We ran transition-state theory on HSE06-D3(BJ)//r2SCAN+rVV10 with a CCSD(T) cluster correction on the etch step (*NH)SiF2(CH3) + HF(g) + H2O(g) → *NH2 + H2O(g) + SiF3(CH3)(g) (HF breaking the last Si-N back bond, with H2O as the proton's relay) on SiO2(101) surface in the α-cristobalite phase with a silanol number of 4.9 OH/nm² (single silanols) (periodic slab with a lateral area of 1.63 nm²) (remark: r2SCAN+rVV10 missed its lab check on barriers) and found that its log10(k/s⁻¹) for barrier crossing from the adsorbed state at 25 °C is -1.4, its log10(k/s⁻¹) for barrier crossing from the adsorbed state at 250 °C is 4.1 and its log10(k/s⁻¹) for barrier crossing from the adsorbed state at 600 °C is 7.0.